{"compound": "Li2BeO2", "space_group": "P-3m1", "system": "gap: HSE06, wavelength: 589, thickness: 500", "method": "r2SCAN+rVV10 with independent particles and HSE06's gap", "high-frequency dielectric constant ε∞ in the independent-particle approximation": 3.01}